Calculated properties

When molybdenum replacing silicon (Mo_Si) in IrSi (Pnma) is calculated with r²SCAN, the partial charge on molybdenum from Bader analysis is 1.21 e, the μ(Mo) is 0 μB, the defect relaxation volume is 6.5 Å3, the nearest Mo–Ir separation is 2.43 Å and the nearest Mo–Si separation is 2.82 Å.
When an O atom (bonded to 2 Ga and 2 Zn; 3.30 Å from the defect) at an O vacancy holding one H (charge -1; as H on metal; the missing O was bonded to 1 Ga and 2 Zn; nearest metals Ga at 1.7 Å, Zn at 2.0 Å, Zn at 2.3 Å, Zn at 2.8 Å and Ga at 3.6 Å) in a-GaZnO (Ga:Zn = 1:1) is calculated with r²SCAN (remark: such values missed their lab check; a learned potential made the glass; it may ionize in a larger cell; metals trap two of the electrons), the ¹⁷O quadrupolar coupling constant C_Q is -1.70 MHz and the EFG asymmetry parameter η is 0.71.
When a free-standing (001) film of 6 cation layers cut from polar orthorhombic (Pca21) ZrO2 (polar axis c, with 1 HCl taken up on each face per 27 Å² cell, faces named by its polarization as cut) is calculated with r²SCAN+rVV10 (remark: not checked against measurements; the film left that phase as it relaxed, and what it became depends on the search), the effective coordination number CN_eff for cation plane 1, starting from the surface with positive polarization charge is 6.0.
When the ligand transfer F* + HfCl4 → Cl* + HfFCl3, which hands Cl to a top Zn atom (originally bonded to 4 F and 1 O) on fluorinated w-ZnO(10-10) (11.9 F/nm²) (1.34 nm² cell) is calculated with rev-vdW-DF2//r²SCAN+rVV10 (remark: not checked against measurements; the surface is metastable, as it has a lower form), the E(most strongly bound state found) − E(separated reactants) is -2.23 eV and the ΔE from the most strongly bound state found to the isolated products is 1.50 eV.